First-principles data

Within DFT (LDA), C11H20P2O3 in #1 is found to have a calculated direct band gap of 3.011 eV.
AsKNaRb in #186 (on the lattice of RbKNaSb) was studied in hybrid DFT (HSE06), where its calculated direct band gap equals 0.393 eV.
Within HSE06+D3, Zr2SnS6 in P-3m1 (-3.6% biaxial strain in the (0001) plane) is found to have a calculated direct band gap of 2.144 eV, a direction-averaged hole mass m_h (harmonic mean) of 0.379 m_0, a strain energy of 33.50 meV/atom and a mean biaxial stress (tension positive) of -6.715 GPa.
Within HISS, thiourea (CH4N2S) phase VI is found to have a calculated direct band gap of 5.126 eV and a direction-averaged hole mass m_h (harmonic mean) of 1.981 m_0.
F2I4Na2Pb in #139 was studied in r²SCANh, where its calculated direct band gap equals 1.062 eV.
Within DFT-PBEsol, 15R-SZn (+3% biaxial strain in the (0001) plane) is found to have a calculated direct band gap of 1.818 eV. Experimentally, unstrained SZn (zincblende, F-43m) has a band gap of 3.68 eV (300 K).
Within B3PW91, BeHg3SeTe3 in #38 (at 3 GPa) is found to have a calculated direct band gap of 1.004 eV and a median optical transition energy of 4.674 eV.
Within GW (G0W0@HSE06), AsB4BiSb2 in #38 is found to have a calculated direct band gap of 1.130 eV and a median optical transition energy of 5.391 eV.
Within GW (G0W0@r²SCAN), YAuOTe in Cmme is found to have a calculated direct band gap of 0.803 eV.
Within HSE12s+SOC, C6H8Cl2N2Pt in P2/c is found to have a calculated direct band gap of 3.295 eV.
Within DFT (r2SCAN), Br6GaK in #1 is found to have a calculated direct band gap of 2.497 eV.
Within revM11, Ba3SrPd4Te4 in C2 is found to have a calculated direct band gap of 5.096 eV.
Hf2S5SeSn in #156 (+3% biaxial strain in the (0001) plane, other dimensions held) was studied in r²SCANh, where its calculated direct band gap equals 2.323 eV.
Cl3CsK2 in #164 was studied in SCAN, where its calculated direct band gap equals 5.484 eV.
Within revPBE0, BaRa2Sc3Si3H3 in R3 is found to have a calculated direct band gap of 2.376 eV.
Mg7ZnO8 in R-3m was studied in hybrid DFT (HSE06), where its calculated direct band gap equals 5.419 eV.
BaCa5O6 in #12 (+3% biaxial strain in the (001) plane) was studied in GLLB-SC, where its calculated direct band gap equals 6.697 eV.
LuInPbCl6 in P312 was studied in hybrid DFT (HSE06), where its calculated direct band gap equals 4.726 eV.
Sr2ScTaO6 in P4/mmm (+1.5% uniaxial strain along [001]) was studied in optB88-vdW, where its calculated direct band gap equals 1.534 eV.
A sheet of AgAs2BiSe6 was studied in HSE06@PBE, where its calculated direct band gap equals 1.581 eV.
N4Sc2SnZn in #6 was studied in DFT-PBEsol, where its calculated direct band gap equals 0.923 eV.
Within PBE0, CaGeMg in #189 (+1.6% uniaxial strain along [0001]) (remark: doubtful: the run may have ended in a false, metastable or unconverged electronic or spin state) is found to have a calculated direct band gap of 0.295 eV and a median optical transition energy of 2.593 eV.
C2O4Sn in #15 was studied in hybrid DFT (HSE06), where its calculated direct band gap equals 3.754 eV.
AlSe2 in #1 was studied in DD-r²SCANH, where its calculated direct band gap equals 2.372 eV.